{"formula": "AgNi₄Sb", "sg": "C2/m", "xc": "PBEsol", "density of states within about 0.2 eV of the Fermi energy [states/eV per atom]": 0.853, "G_Hill [GPa]": 45.61, "modulus of elasticity (Hill average) [GPa]": 126.2, "ν (Hill average)": 0.383, "longitudinal wave velocity of the polycrystalline aggregate [km/s]": 4.904, "polycrystalline shear wave velocity [km/s]": 2.133}